Calculated properties

- SnSi₇ (space group P4̄m2): r2SCAN VRH shear modulus G 60.30 GPa, VRH Young's modulus 147.1 GPa, c11 176.3 GPa, c12 29.58 GPa, c13 56.44 GPa
- In₅Sn₃ (space group P4/mmm): PET-OMAD-S (machine-learned potential) (remark: doubtful: it relaxed to a cell whose proportions differ from the given one's by over 8%) VRH shear modulus G 5.86 GPa, VRH Young's modulus 16.84 GPa, c11 59.23 GPa, c12 32.43 GPa, c13 43.93 GPa, c33 43.69 GPa
- Hf3Ni4 (space group I4/mmm): MACE-MPA-0 (machine-learned potential) VRH shear modulus G 56.55 GPa, VRH Young's modulus 147.5 GPa, c11 180.4 GPa, c12 99.84 GPa, c13 97.71 GPa, c33 178.6 GPa
- Zr₅Zn₄Al (space group P4/mmm): PET-MAD-S 1.6 (machine-learned potential) VRH shear modulus G 33.38 GPa, VRH Young's modulus 90.63 GPa, c11 134.4 GPa, c12 87.29 GPa, c13 97.20 GPa, c33 122.9 GPa